Computed values

tetragonal BeV2O6 (#139) by r²SCAN+U, harmonic -> r2SCAN+U frequency of the lowest zone-center optical mode (imaginary reported as negative) -15 cm⁻¹, highest Γ-point phonon frequency without LO-TO splitting (r2SCAN+U) 1084 cm⁻¹, lowest phonon frequency at cell-doubling wave vectors (r2SCAN+U, negative if imaginary) -26 cm⁻¹, imaginary soft-mode frequency from r2SCAN with a Hubbard U correction (most negative value, 0 if none) -26 cm⁻¹, highest r2SCAN+U phonon frequency 1092 cm⁻¹
rhombohedral Li3CoO2(O2)2 (#166) by r²SCAN+U, harmonic -> r2SCAN+U frequency of the lowest zone-center optical mode (imaginary reported as negative) 86 cm⁻¹, highest Γ-point phonon frequency without LO-TO splitting (r2SCAN+U) 1304 cm⁻¹, lowest phonon frequency at cell-doubling wave vectors (r2SCAN+U, negative if imaginary) 46 cm⁻¹, imaginary soft-mode frequency from r2SCAN with a Hubbard U correction (most negative value, 0 if none) 0 cm⁻¹, highest r2SCAN+U phonon frequency 1304 cm⁻¹, ⟨ωph⟩ (r2SCAN+U) 405 cm⁻¹
MnSeO3 (P-31m) by harmonic phonons (r²SCAN+U+rVV10, with PBE+U+D3's Born charges) -> r2SCAN+U frequency of the lowest zone-center optical mode (imaginary reported as negative) 107 cm⁻¹, highest Γ-point phonon frequency without LO-TO splitting (r2SCAN+U) 802 cm⁻¹, lowest phonon frequency at cell-doubling wave vectors (r2SCAN+U, negative if imaginary) -12 cm⁻¹, highest r2SCAN+U phonon frequency 803 cm⁻¹
2H-BaNiO3 by r²SCAN+U, harmonic -> r2SCAN+U frequency of the lowest zone-center optical mode (imaginary reported as negative) 33 cm⁻¹, highest Γ-point phonon frequency without LO-TO splitting (r2SCAN+U) 647 cm⁻¹, lowest phonon frequency at cell-doubling wave vectors (r2SCAN+U, negative if imaginary) -18 cm⁻¹, imaginary soft-mode frequency from r2SCAN with a Hubbard U correction (most negative value, 0 if none) -18 cm⁻¹, highest r2SCAN+U phonon frequency 668 cm⁻¹